Computed values

When MoNbN2 (P321) is calculated with MACE-MPA-0 (machine-learned potential), the Hill-averaged shear modulus GH is 40.21 GPa, the VRH-averaged elastic modulus E is 115.7 GPa, the elastic stiffness c11 is 367.0 GPa, the elastic stiffness c12 is 341.0 GPa, the elastic stiffness c13 is 233.9 GPa and the elastic stiffness c33 is 476.9 GPa.

When B2 Ga1 N3 (Imm2) is calculated with PET-OMAD-S (machine-learned potential), the Hill-averaged shear modulus GH is 223.7 GPa, the VRH-averaged elastic modulus E is 534.1 GPa, the Poisson's ratio νH in the Hill approximation is 0.194, the Vickers hardness (empirical model) is 33.78 GPa, the longitudinal acoustic velocity (polycrystalline average) is 10.87 km s⁻¹ and the transverse acoustic velocity vT in polycrystalline form is 6.699 km s⁻¹.